Simulation summary

SrAl2P2 in P63/mmc by PET-OMAD-S (machine-learned potential) -> bulk modulus B 65 GPa
HfNi4Al3 in P4/mmm by PET-OMat-S (machine-learned potential) -> bulk modulus B 157 GPa
CoNi8 in I4/mmm by EAM (force field) -> bulk modulus B 180 GPa
GaGeNaS3Se in P1 by PET-OMAD-S (machine-learned potential) -> bulk modulus B 23 GPa
CaS2 in I4/mcm by DFT (r2SCAN) -> bulk modulus B 60 GPa
AuNiTe in F-43m by hybrid DFT (HSE06) -> bulk modulus B 110 GPa
FTeY in Cmcm by DFT (PBEsol) -> bulk modulus B 48 GPa
Hg2CdZnTe4 in I-4 by PET-OMAD-S (machine-learned potential) -> bulk modulus B 42 GPa